Calculated properties

Within TM, Nb substituting for Sb in α-Sb2Te3 (1 in 14) is found to have a theoretical highest occupied to lowest unoccupied eigenvalue gap of 0.000 eV.
A (100)-oriented surface of NaAsS2 (space group C2/c) (13.2 Å film) was studied in MACE-MPA-0 (machine-learned potential), where its surface energy σ equals 0.32 J/m^2.
Within DFT (LDA), Zr4Ag (space group I4/m) is found to have a density of states within about 0.2 eV of the Fermi energy of 1.051 states/eV per atom.
Neutral antisite W on the Zr sublattice in ZrWTi3C5 (space group R3m) (40-atom cell) was studied in hybrid DFT (HSE06), where its density of states within about 0.4 eV of the Fermi energy equals 0.220 states/eV per atom.
The neutral Cs vacancy in CsKZnSn (space group Ama2) (32-atom cell, from the pure elements) was studied in SevenNet-l3i5 (machine-learned potential), where its ΔEf equals 0.31 eV.
Within DFT-PBEsol, a (010)-oriented surface of HfNb2IrO8 (space group Cmmm) (10.2 Å film) (remark: doubtful: the run may have ended in a false, metastable or unconverged electronic or spin state) is found to have a work function Φ of 4.61 eV.
A (110)-oriented surface of RhPt5Pd4 (space group P4/mmm) (5.8 Å film) was studied in DFT (r2SCAN), where its surface energy σ equals 2.00 J/m^2.
The neutral Ta vacancy in Ta2NbO6 (space group P4_2/mnm) (36-atom cell, from the pure elements) was studied in r2SCAN+SOC, where its ΔEf equals 1.76 eV.
Hf substituting for In (10-fold site) in TlSe-type InTe (1 in 16) was studied in DFT (r2SCAN) (remark: doubtful: the cell's symmetry or starting geometry may have kept it from a lower structure), where its average distance from the dopant site to its 10 nearest neighbors equals 3.323 Å and its relative change in mean atomic volume equals -5.436 %.
ordered SnSTe0.25Se0.75 (space group Pm) was studied in r2SCAN+D3(BJ), where its formation energy per atom equals -0.45 eV per atom.
Sb substituting for Te (7-fold site) in KNaPtTe2 (space group Cmc2_1) (1 in 12) was studied in r2SCAN+D3(BJ)-ATM, where its theoretical largest spacing between adjacent energy levels near the Fermi level equals 0.547 eV and its theoretical highest occupied to lowest unoccupied eigenvalue gap equals 0.355 eV.
Within PBEsol+DMFT, a (010)-oriented surface of TiCoP (space group Pnma) (5.3 Å film) is found to have a theoretical bandgap of 0.00 eV.